DFT results

orthorhombic manganese(III) oxide (Cmcm) | GGA-PBEsol | mass per unit volume 4.924 g/cc | average nearest-neighbor distance 1.897 Å | a 2.943 Å | unit-cell edge length b 9.893 Å | unit-cell edge length c 14.63 Å | minimum Mn–neighbor distance d_min 1.779 Å [lab value: Mn2O3 (phase not stated): density = 4.8 g/cm³]
cubic Ba2PbTiO6 (Fm-3m) | GGA-PBE | mass per unit volume 7.144 g/cc | average nearest-neighbor distance 2.198 Å | a 8.348 Å | mean bond length between the Pb site and its 6 nearest neighbours 2.190 Å